Calculated properties

Pt (Fm3̄m, cubic), F–vacancy complex, exposed to HF and H₂ at 1 bar each, equilibrium vacancy population, compound formation suppressed by PBEsol on rescaled r2SCAN geometries (remark: not checked against measurements; run without spin, though r2SCAN would give the crystal moments) → log₁₀ c_eq (dissolved F atoms per host atom, T = 100 °C) -48.8, log₁₀ c_eq (dissolved F atoms per host atom, T = 400 °C) -28.6, log₁₀ c_eq (dissolved F atoms per host atom, T = 800 °C) -19.1
Al₂Au (Fm3̄m, cubic), Fᵢ defect, in equilibrium with F₂ at 1 bar, compound phases excluded by r2SCAN+rVV10 on rescaled r2SCAN geometries (remark: not checked against measurements; beyond the dilute limit, so only a formal value) → log₁₀ c_eq (dissolved F atoms per host atom, T = 100 °C) 23.7, log₁₀ c_eq (dissolved F atoms per host atom, T = 400 °C) 11.8, log₁₀ c_eq (dissolved F atoms per host atom, T = 800 °C) 6.3